1. asymmetric 53° grain boundary (-3 -15 1)/(-1 -15 3) in C49 ZrSi2: PBEsol + Landauer transport (remark: the same calculation in r2SCAN missed its lab check on pure metals' clean boundaries; a lower structure may exist) RA product 5.40 fΩ m², mean probability of electron backscattering into the (-3 -15 1) grain for incidence from that grain 60.6 %, mean probability of electron backscattering into the (-1 -15 3) grain for incidence from that grain 62.7 %, ballistic Landauer conductance per unit area 0.1141 ×10¹⁵ S/m²